Computed values

Crystal & Space group & Case & Theory & Result \\
\hline
beta-gallium oxide & C2/m & technetium dopant on a gallium site, charge +2, spin 1, on the Ga site with 6 O at a mean 2.00 Å, about C1 symmetry, nucleus: Ga with 6 O at 1.91 to 2.16 Å, 3.14 Å from the atom with the most spin & HSE06 hybrid DFT & C$_{Q}$(⁶⁹Ga) 14.0 MHz; EFG asymmetry parameter η 0.83; Voronoi spin population of the atom 0.008 electrons; N$_{s}$↑ − N$_{s}$↓ in the atom's PAW sphere 0.005 electrons; N$_{p}$↑ − N$_{p}$↓ in the atom's PAW sphere 0.004 electrons; d-orbital spin population in the atom's PAW sphere 0.001 electrons \\
gallium nitride (GaN) & - & nitrogen self-interstitial neighboring a manganese dopant on a gallium site, charge -1, spin 2, about Cs symmetry, nucleus: Ga with 4 N at 1.92 to 1.96 Å, 3.19 Å from the atom with the most spin, mean of 2 alike & DD-PBE0 on HSE06 geometries & C$_{Q}$(⁶⁹Ga) -13.4 MHz; Voronoi spin population of the atom 0.007 electrons \\